Computed values

Calculations on the silver magnesium tungsten oxide AgMg₂WO₆ (P1, No. 1) with r2SCAN yield a mean spins with what they induce (Ag) of 1 μB. With r2SCAN, we obtain for the cobalt silicide Co₃Si (P6₃/mmc, No. 194) a mean spins with what they induce (Co) of 1.31 μB. Calculations on CaCuAs2O7 (P21/c) with r2SCAN+U yield a mean spins with what they induce (Cu) of 1 μB. With r2SCAN+rVV10, we obtain for the thallium chromium tin selenide Tl₂Cr₂SnSe₆ (C2/m, No. 12) a mean spins with what they induce (Cr) of 3 μB. Calculations on the strontium silver zinc fluoride Sr₂AgZnF₈ (P1̄, No. 2) with r2SCAN yield a mean spins with what they induce (Ag) of 1 μB. With r2SCAN, we obtain for the La-Hf-Ga compound LaHfGa (P4/nmm, No. 129) a mean spins with what they induce (La) of 0.50 μB. With r2SCAN+U+rVV10, we obtain for the thallium lead vanadium chloride TlPbVCl₆ (P312, No. 149) a mean spins with what they induce (V) of 2 μB. Calculations on the lithium vanadium molybdenum fluoride LiVMoF₆ (P3̄1c, No. 163) with r2SCAN+U yield a mean spins with what they induce (V) of 3 μB and a mean spins with what they induce (Mo) of 3 μB. With r2SCAN+rVV10, we obtain for GdSbAt6 (C2) a mean spins with what they induce (Gd) of 7 μB. Calculations on the strontium vanadium fluoride SrVF₄ (C2/c, No. 15) with r2SCAN+U yield a mean spins with what they induce (V) of 3 μB. With r2SCAN, we obtain for the titanium nickel arsenide TiNi₄As₂ (P4₂/mnm, No. 136) a mean spins with what they induce (Ti) of 0.75 μB. Calculations on the Ni-Pt-Cu compound Ni₂PtCu₅ (I4/mmm, No. 139) with r2SCAN yield a mean spins with what they induce (Ni) of 0.25 μB.